Simulation summary

Crystal & System & Method & Remark & E_B(Hf 4f7/2) (adsorbate-free surface E_vac = 0, calibrated to one experimental line) [eV] \\
\hline
pristine monoclinic HfO₂(001) & surface Hf atom (bonded to 5 O, and to 2 F of the adsorbate; 1.1 Å below the adsorbate-free surface's top heavy atom) beside reacted NF3 (split into N (on O) and 3 × F (on Hf)), 0.95 nm⁻² coverage & r2SCAN ΔSCF on r2SCAN+rVV10 geometries & its lab check passed, but had no case like this; the surface is metastable, as it has a lower form; its calibration, in a metal, may not carry over; other products may be lower; less sure for a transition metal in a compound & 22.54 \\